Crystal; Symmetry; Case; expt.; Method; Result
Na2Li2Cr3F12; P42/n; -; -; r²SCAN+U; formation energy -3.01 eV/atom
F6 K2 Mo1 Na1; #225; bands: r2scan; -; r²SCAN; "width W of the frontier d bands 0.16 eV; strongest hopping in the frontier d bands 0.019 eV; spread of the frontier d orbitals' levels 0.00 eV"
Cs5AuTe2; P4/nmm; -; -; GGA-PBE; formation energy -0.86 eV/atom
LiTcO4 (lithium pertechnetate); #63; -; -; r²SCAN; formation energy -1.79 eV/atom
AgBiO3 (silver bismuthate); #204; -; -; r²SCAN; magnetic moment 0.00 μB/atom
Co1 Fe1 S2; #122; -; -; r²SCAN; "largest atomic moment 3.17 μB; magnetisation 0.00 T; lead of parallel spins over the best other order -209 meV per magnetic atom"
LiBaF3; Pm-3m; -; -; r²SCAN; magnetic moment 0.00 μB/atom
Sr2SnS4; Ama2; -; -; HSEsol; formation energy -1.57 eV/atom
Ge1 Ir3 Rh1 Si3; #6; spin-restricted; -; r²SCAN; "shear modulus 87 GPa; Young's modulus 229 GPa"
MnF2 (manganese difluoride); #162; -; MnF2 (P42/mnm): density 3.98 g/cm³ (given as specific gravity), cohesive energy 294.8 kcal/mol; r²SCAN; "density 4.05 g/cm³; cohesive energy 4.52 eV/atom"
Ba2 Lu1 Nb1 O6; #87; -; -; r²SCANh; formation energy -3.42 eV/atom
B1 Cu2 H3 S4; #1; -; -; an optimally tuned hybrid with spin-orbit coupling; calculated band gap 3.79 eV